| Crystal | Symmetry | Theory | Calculated energy gap [eV] |
|---|---|---|---|
| LaO6SnTa | #7 | r2SCAN+rVV10 | 0.8 |
| GaInO4Sr | #13 | DFT-r2SCAN | 2.9 |
| Rb3AgO | Pm-3m | DFT-HSE06 | 1.0 |
| AlSbSeZn | #29 | r2SCAN+rVV10 | 1.9 |